DFT results

PBEsol predicts that an In-for-Ag substitution in gamma-CuTi-type AgTi (12.5% In-doped) has an electronic DOS in a window of about ±0.4 eV centered on the Fermi energy of 0.599 states/eV per atom.